Computed values

At the r²SCAN on HSE06 geometries level, the Si–Zr complex (Si_{Hf}–Zr_{Hf}) in hafnium(IV) oxide [Pca21] (charge +1, spin 1/2, about C1 symmetry, nucleus: O with 1 Si at 1.87 Å and 2 Hf at 2.10 to 2.23 Å, 2.22 Å from the atom with the most spin) (remark: the electron may be partly the host's own; in a test radical the isotropic part was over 25% off the all-electron value) shows an isotropic ¹⁷O hyperfine coupling a of -62.7 MHz and an axial ¹⁷O hyperfine coupling b (A∥ = a + 2b) of -45.9 MHz.